Simulation summary

4-atom Zn nanocluster on the hydroxylated α-Al2O3(0001) surface carrying 15.3 bridging OH per nm², lowest heaped or upright form by r²SCAN+rVV10 => d_min(Zn-Zn) in the cluster 2.49 Å, minimum distance to surface O atoms 2.06 Å, qB(cluster) 0.01 e, sum of the Hirshfeld spin moments of the cluster atoms 0.0 μ_B, E_adh (vs. isolated cluster at its as-adsorbed geometry, positive if bound) 0.96 eV
Ru(0001) with no preadsorbed species, band of the in-plane vibration of H bonded to three Ru (the lower in wavenumber of 2 such; 2 modes per cell) at the reacting site after the step SiH2* → SiH* + H* (earlier: SiH4 dissociates at its bond to H, then the fragment gives H to the face), 1.0 nm² cell by r²SCAN+rVV10 (remark: such values missed their lab check in r2SCAN+rVV10; one H had left the Si atom beforehand, which the equation doesn't show; the product may have lower forms) => intensity-weighted mean harmonic frequency 752 cm^-1, harmonic frequency with H replaced by D 532 cm^-1